DFT results

At the rSCAN level, cubic BaTiO3 (Pm-3m) shows an energy relative to the P4mm structure of 4.46 meV/atom. At the PET-OMAD-S (machine-learned potential) level, O₆TeW (R-3) shows an energy relative to the P4mm structure of -74.91 meV/atom.